Computed values

Task: estimate the G0W0 from HSE06 result for Sr2CuF6 (Cmce) (start: HSE06).
Answer: E_g (G0W0/HSE06) 6.68 eV, spin-conserving E_g^dir (G0W0/HSE06) 6.68 eV, spin splitting of the conduction band edge (HSE06+G0W0) 1.55 eV and valence band edge spin splitting (HSE06+G0W0) 0.44 eV

Q: What does G0W0 from HSE06 give for VPtO4 (Cmmm) (start: HSE06)?
A: The E_g (G0W0/HSE06) is 1.40 eV, the spin-conserving E_g^dir (G0W0/HSE06) is 1.42 eV, the spin splitting of the conduction band edge (HSE06+G0W0) is 0.00 eV and the valence band edge spin splitting (HSE06+G0W0) is 0.00 eV.

Q: What does G0W0 from HSE06 give for ilmenite-type MnGeO3 (start: HSE06)?
A: The E_g (G0W0/HSE06) is 4.72 eV, the spin-conserving E_g^dir (G0W0/HSE06) is 4.80 eV, the spin splitting of the conduction band edge (HSE06+G0W0) is 0.00 eV and the valence band edge spin splitting (HSE06+G0W0) is 0.00 eV.

Q: What does G0W0 from HSE06 give for VCrSe2Cl2 (Pmm2) (start: HSE06)?
A: The E_g (G0W0/HSE06) is 1.21 eV, the spin-conserving E_g^dir (G0W0/HSE06) is 1.45 eV, the spin splitting of the conduction band edge (HSE06+G0W0) is 0.94 eV and the valence band edge spin splitting (HSE06+G0W0) is 0.24 eV.

Q: What does G0W0 from HSE06 give for V2TiO4 (Imma) (start: HSE06)?
A: The E_g (G0W0/HSE06) is 2.01 eV, the spin-conserving E_g^dir (G0W0/HSE06) is 2.01 eV, the spin splitting of the conduction band edge (HSE06+G0W0) is 0.09 eV and the valence band edge spin splitting (HSE06+G0W0) is 0.09 eV.

Task: estimate the G0W0 from HSE06 result for HfV2O6 (P42/mnm) (start: HSE06).
Answer: E_g (G0W0/HSE06) 2.37 eV, spin-conserving E_g^dir (G0W0/HSE06) 2.43 eV, spin splitting of the conduction band edge (HSE06+G0W0) 0.66 eV and valence band edge spin splitting (HSE06+G0W0) 0.77 eV

Task: estimate the G0W0 from HSE06 result for Ni2GeO4 (Fd-3m) (start: HSE06).
Answer: E_g (G0W0/HSE06) 4.78 eV, spin-conserving E_g^dir (G0W0/HSE06) 4.78 eV, spin splitting of the conduction band edge (HSE06+G0W0) 0.00 eV and valence band edge spin splitting (HSE06+G0W0) 0.00 eV

Task: estimate the G0W0 from HSE06 result for Mg3NiO4 (R-3m) (start: HSE06).
Answer: E_g (G0W0/HSE06) 6.59 eV, spin-conserving E_g^dir (G0W0/HSE06) 6.59 eV, spin splitting of the conduction band edge (HSE06+G0W0) 0.18 eV and valence band edge spin splitting (HSE06+G0W0) 0.10 eV

Task: estimate the G0W0 from HSE06 result for VSnO4 (I41md) (start: HSE06).
Answer: E_g (G0W0/HSE06) 2.84 eV, spin-conserving E_g^dir (G0W0/HSE06) 2.89 eV, spin splitting of the conduction band edge (HSE06+G0W0) 0.00 eV and valence band edge spin splitting (HSE06+G0W0) 0.00 eV

Q: What does G0W0 from HSE06 give for MnSiF6 (R-3) (start: HSE06)?
A: The E_g (G0W0/HSE06) is 9.97 eV, the spin-conserving E_g^dir (G0W0/HSE06) is 9.99 eV, the spin splitting of the conduction band edge (HSE06+G0W0) is 0.00 eV and the valence band edge spin splitting (HSE06+G0W0) is 0.00 eV.